DFT results

a-Si3N4 with 4.3 NH2/nm² and 4.3 NH/nm², reaction N-H* + Ta(NtBu)(NMe2)3 → N-Ta(NtBu)(NMe2)2* + HNMe2 (Ta(NtBu)(NMe2)3 = (tert-butylimido)tris(dimethylamido)tantalum), 1.16 nm² cell by rev-vdW-DF2//r2SCAN+rVV10 (remark: r2SCAN+rVV10 missed its lab check on barriers; crowded by its periodic images; its edge-sharing tetrahedra may be unusually reactive; one patch of a glass that a learned potential made; the slab has a lower form) -> E_TS − E_IS, with the adsorbed state as initial state (IS) 0.57 eV, transition-state energy relative to the separated reactants -0.41 eV
cubic aluminum monophosphide, substitutional Ge impurity at the P site, charge -1, no free-carrier scattering, 1e20 defects/cm³ by HSE06 (partly with r2SCAN force constants) + T-matrix and Boltzmann transport (remark: the same calculation in r2SCAN missed its lab check on dopants that give free carriers) -> phonon thermal conductivity at 300 K with the defect's mass mismatch but unchanged force constants 67.2 W/mK
bare TiN(100), intact adsorbed tricarbonyl(2,3-dimethylbutadiene)ruthenium, coverage 0.86 per nm² by r2SCAN on r2SCAN+rVV10 geometries -> work function of the adsorbate-covered surface 3.24 eV
monoclinic HfO2 (P21/c), C on O's site next to interstitial Cu, charge 0, at a 4-fold site of O, C1 symmetry by HSE06 at r2SCAN's lattice -> length of the defect's C-Cu bond 1.875 angstrom
cubic diamond (carbon), substitutional Mg, charge +1, spin 3/2, about Td symmetry by PBEsol on HSE06 geometries -> total spin population on the C atoms 2.81 electrons, total spin population on the Mg atoms 0.18 electrons
Zr(MeCp)2Me(OMe) adsorbed on α-cristobalite SiO2(101) with 4.9 single silanols per nm², coverage 0.61 per nm², intact by rev-vdW-DF2//r2SCAN+rVV10 (remark: the same calculation in r2SCAN+rVV10 missed its lab check) -> adsorption energy E_ads (negative = exothermic) -1.00 eV
MeSH adsorbed on bare Ge(100), with buckled dimers (p(2×2)), coverage 0.78 per nm², intact by RPBE-D3//r2SCAN+rVV10 (remark: the same calculation in r2SCAN+rVV10 missed its lab check) -> adsorption energy E_ads (negative = exothermic) -0.81 eV
reaction Ru(EtCp)* + O* → Ru(cyclo[C(CH2CH3)CCHCHCH])* + OH* on Ru(10-15) by r2SCAN+rVV10//rev-vdW-DF2 (remark: this method puts whole depositions too far uphill) -> ΔE of reaction with adsorbates at infinite separation 0.54 eV
Sn_Ti in a-Ti42C17N41, mean over sites by PBEsol on r2SCAN geometries (remark: not checked against measurements; a learned potential made the glass) -> substitutional formation energy referenced to bulk Sn and bulk Ti 5.36 eV
gaseous FeCl(CO)⁻, anion of: carbonylchloroiron by ωB97M-V//ωB97X-D3(BJ) (remark: spin-contaminated) -> multiplicity of the electronic ground state 3
gallium monoarsenide (GaAs), substitutional Si impurity at the Ga site, charge +1, Td symmetry, local vibrational mode: the only one, 3-fold degenerate by HSE06 at r2SCAN's lattice -> harmonic mode frequency ω (64-site supercell, Brillouin zone sampled at one point) 390 cm⁻¹
one Cl atom replacing one O atom in amorphous In-Ga oxide (In:Ga atomic ratio 2:1), at an O site originally bonded to In at 2.16 Å, In at 2.17 Å, In at 2.25 Å, In at 2.30 Å by DFT (r2SCAN) (remark: a learned potential made the glass; not checked against measurements; one site in one model; may include the glass's own relaxation; in a larger cell the conduction band may take its electrons) -> (+/−) thermodynamic transition level below the conduction band edge -1.36 eV
gold (Au) (Fm-3m, #225), substitutional Ag on the Au site at the maximum of the generalized stacking fault energy (GSFE) curve for 1/6[11-2] slip on the (111) plane by RPBE on r2SCAN geometries (remark: not checked against measurements) -> E_seg at the site nearest the fault plane, negative for binding 0.013 eV, E_seg at the most stable site near the fault, negative for binding -0.001 eV
the reaction Al(CH2CHCH2)(N(CH3)2)* → Al(CH2CHCH2)* + N(CH3)2* on Al/Ni-terminated NiAl(110) by RPBE//rev-vdW-DF2 (remark: this method puts whole depositions too far uphill) -> ΔE of reaction with adsorbates at infinite separation 0.71 eV
elementary step CH2CHCHC* + * → CHCHCHC* + H* on Ir(111) by optB88-vdW//rev-vdW-DF2 (remark: not checked against measurements) -> ΔE of reaction with adsorbates at infinite separation 0.05 eV
P_Se + V_Se pair on opposite faces of a free-standing 2H-WSe2 monolayer by r2SCAN+rVV10 with spin–orbit coupling (remark: such values missed their lab check) -> (+/0) thermodynamic transition level above the valence band edge -0.22 eV, (+/0) thermodynamic transition level below the conduction band edge 1.63 eV, ε(+1/0) − E_vac -5.31 eV, (0/−) thermodynamic transition level above the valence band edge 0.43 eV, (0/−) thermodynamic transition level below the conduction band edge 0.98 eV, ε(0/-1) − E_vac -4.66 eV